First-principles data

H-covered Si(111) with one adatom bound to each topmost Si, etch step (*Si)SiH2F + H2O(g) → *SiH + SiH2F(OH)(g) (H2O breaking the last Si-Si back bond), 1.15 nm² slab model
functional: HSE06-D3(BJ)//r2SCAN+rVV10 with a ωB97M-V cluster correction
remark: not checked against measurements
adsorption energy before reaction (negative if bound): -0.18 eV
reaction energy (from the separated reactants to the separated products): -0.87 eV
reaction energy (from the separated reactants to the adsorbed products, before desorption): -1.10 eV
desorption energy of the gaseous product: 0.23 eV

α-cristobalite SiO2(101) surface with 4.9 single silanols/nm², etch step (*O)3SiF + CHF3(g) → (*O)2SiF2 + *OCHF2 (CHF3 breaking the Si-O back bond), 1.63 nm² slab model
functional: HSE06-D3(BJ)//r2SCAN+rVV10 with a ωB97M-V cluster correction
remark: not checked against measurements
adsorption energy before reaction (negative if bound): -0.30 eV
reaction energy (from the separated reactants to the product): 0.43 eV

clean Ge(111)-2×2 with adatoms, reaction SiH3CH3(g) → SiH2CH3* + H* (dissociative adsorption; SiH2CH3 goes to the Ge rest atom and H to the Ge adatom) at an adatom and the nearest rest atom (bare Ge and bare Ge), 1.66 nm² cell
functional: HSE06-D3(BJ)//r2SCAN+rVV10
remark: not checked against measurements
adsorption energy before reaction (negative if bound): -0.40 eV
reaction energy (from the separated reactants to the product): -1.19 eV

Si0.5Ge0.5(100)-(2×1), with one H on each dimer atom, etch step (*Ge)(*GeH)(*Si)Si(OH) + H2O(g) → (*Ge)(*GeH)Si(OH)2 + *SiH (H2O breaking the Si-Si back bond), at the Si that starts bonded to O at 1.66, Si at 2.36, Ge at 2.40 and Ge at 2.47 Å, whose 2.36 Å bond breaks, 1.22 nm² cell
functional: RPBE//r2SCAN+rVV10
remark: not checked against measurements; one random arrangement of the alloy
adsorption energy before reaction (negative if bound): -0.16 eV
reaction energy (from the separated reactants to the product): 0.02 eV
reaction energy (from the separated reactants to the product, at the best site found): -0.03 eV

6-coordinate surface site on α-AlF3(01-12), ligand transfer F* + SiCl4 → Cl* + SiFCl3, which hands Cl to a top Al atom (originally bonded to 6 F; already with 1 Cl in place of as many F), A = 1.92 nm² per surface cell
functional: ωB97M-V//r2SCAN+rVV10
remark: not checked against measurements
adsorption energy before reaction (negative if bound): -0.63 eV
reaction energy (from the separated reactants to the adsorbed products, before desorption): 0.34 eV
reaction energy (from the separated reactants to the separated products, in the surface's lowest form found): 0.33 eV

β-Si3N4(0001) with 6.0 surface NH2 and 6.0 surface NH species per square nanometre, reaction N-Hf(NH2)(NMe2)2* + NH3 → N-Hf(NH2)2(NMe2)* + HNMe2 (co-reactant's ligand exchange; following N-H* + Hf(NMe2)4 → N-Hf(NMe2)3* + HNMe2 and then N-Hf(NMe2)3* + NH3 → N-Hf(NH2)(NMe2)2* + HNMe2; the grafted Hf is bonded to one NH and one NH2 of the surface), lateral cell area of 1.50 nm²
functional: ωB97M-V//r2SCAN+rVV10
remark: not checked against measurements
adsorption energy before reaction (negative if bound): -0.56 eV
reaction energy (from the separated reactants to the separated products): 0.36 eV
reaction energy (from the separated reactants to the separated products, at the best site found): 0.13 eV
reaction energy (from the separated reactants to the adsorbed products, before desorption): -0.17 eV
desorption energy of the gaseous product: 0.53 eV

hydroxylated m-HfO2(-111), OH_t = 2.3 nm⁻² and OH_br = 2.3 nm⁻² (t = terminal, br = bridging), reaction O-Hf(NEtMe)3* + H2O → O-Hf(NEtMe)2(OH)* + HNEtMe (co-reactant's ligand exchange; following O-H* + Hf(NEtMe)4 → O-Hf(NEtMe)3* + HNEtMe; the grafted Hf is bonded to two O of the surface), lateral cell area of 1.31 nm²
functional: rev-vdW-DF2//r2SCAN+rVV10
remark: not checked against measurements
adsorption energy before reaction (negative if bound): -1.15 eV
reaction energy (from the separated reactants to the separated products): -0.69 eV
reaction energy (from the separated reactants to the separated products, at the best site found): -0.91 eV
reaction energy (from the separated reactants to the adsorbed products, before desorption): -0.67 eV
desorption energy of the gaseous product: -0.01 eV

a-Al2O3 surface, F surface density 7.2 nm⁻², ligand transfer F* + Si(CH3)4 → CH3* + SiF(CH3)3, which hands CH3 to a top Al atom (originally bonded to 2 O and 2 F), A = 1.11 nm² per surface cell
functional: r2SCAN+rVV10
remark: not checked against measurements; one patch of a glass that a learned potential made; the surface is metastable, as it has a lower form
adsorption energy before reaction (negative if bound): -0.52 eV
reaction energy (from the separated reactants to the adsorbed products, before desorption): -0.09 eV
reaction energy (from the separated reactants to the separated products, in the surface's lowest form found): 0.21 eV